Computed values

1. CuNY3 in Cmcm, orthorhombic: r2SCAN volume magnetization μ_0M 0.14 T, spin polarisation P(E_F) 30 %
2. BaAu2P in I-4m2: r²SCAN+rVV10 volume 24.2 A^3/atom